Calculated properties

Task: estimate the DFT-PBEsol result for InScO3 (P63/mmc) (+1% biaxial strain in the (0001) plane).
Answer: (0001) out-of-plane strain -0.754 %